DFT results

| crystal | symmetry | system | measured | functional | calculated bandgap energy [eV] |
|---|---|---|---|---|---|
| ZrPdSn | Pnma | (100) surface, 13.0 Å film | - | HSE12s | 0.00 |
| RbCuO$_{2}$ | Cmcm, No. 63 | (100) face, film 9.7 angstroms in thickness | - | HISS | 3.39 |
| B5N4As | I-4m2 | - | - | HSE06 | 0.65 |
| ScTe4 | P4/mcc | (100) surface, 12.6 Å film | - | OFR2 | 0.58 |
| Sc$_{3}$AlN$_{4}$ | P-43m, No. 215 | - | - | r2SCAN0 | 4.76 |
| MgHg$_{3}$SeTe$_{3}$ | P1, No. 1 | - | - | HSE06 | 0.35 |
| Hf$_{2}$ZrC$_{2}$N | P-3m1, No. 164 | - | - | r2SCAN | 0.00 |
| Ba$_{8}$AuIn$_{2}$ | C2/m, No. 12 | (001) face, film 22.7 angstroms in thickness | - | GAM | 0.00 |
| NiPt | P3m1, No. 156 | - | Pt0.5Ni0.5 (alloy, disordered fcc, Fm-3m): band gap 0 eV (a metal, no gap) | HSE06 | 0.00 |
| Rh$_{5}$Cu | C2/m, No. 12 | - | - | vdW-DF3-opt2 | 0.00 |
| CsMnInCl$_{6}$ | P312, No. 149 | (11-20) face, film 6.5 angstroms in thickness | - | vdW-DF2 | 1.77 |
| Mg5In2Ga | I4/mmm | (100) surface, 8.9 Å film | - | PBEsol | 0.00 |